Crystal & Space group & Case & Method & Result \\
\hline
Ru$_{6}$Ta$_{5}$Zr (001) surface & P2/m & film 13.6 angstroms in thickness & r2SCAN meta-GGA & D(E) averaged from about 0.2 eV below to about 0.2 eV above E$_{F}$ 0.634 states/eV per atom \\
CaBaSb (001) surface & P4/nmm & film 17.6 angstroms in thickness & r2SCAN+SOC & D(E) averaged from about 0.2 eV below to about 0.2 eV above E$_{F}$ 1.634 states/eV per atom \\
Al$_{6}$CuAgNi$_{2}$ (11-20) surface & P3m1 & film 8.2 angstroms in thickness & r2SCAN meta-GGA & D(E) averaged from about 0.2 eV below to about 0.2 eV above E$_{F}$ 0.308 states/eV per atom \\
Nb2V3Mo2 & R-3m & (0001) surface, 12.5 Å film & DFT (PBEsol) & D(E) averaged from about 0.2 eV below to about 0.2 eV above E$_{F}$ 1.160 states/eV per atom \\
Sc5Ag4Zn & P4/mmm & (101) surface, 13.2 Å film & HSE06 hybrid DFT & D(E) averaged from about 0.2 eV below to about 0.2 eV above E$_{F}$ 0.598 states/eV per atom \\
Ta2Au & Fmmm & (010) surface, 10.6 Å film & DFT (PBEsol) & D(E) averaged from about 0.2 eV below to about 0.2 eV above E$_{F}$ 0.834 states/eV per atom \\
ScZrAl & I4mm & - & HISS & D(E) averaged from about 0.2 eV below to about 0.2 eV above E$_{F}$ 0.545 states/eV per atom; average Fermi velocity 4.566 10⁵ m/s \\
InCuPd$_{2}$Sc$_{4}$ (10-10) surface & R-3m & film 6.8 angstroms in thickness & r2SCAN meta-GGA & D(E) averaged from about 0.2 eV below to about 0.2 eV above E$_{F}$ 0.699 states/eV per atom \\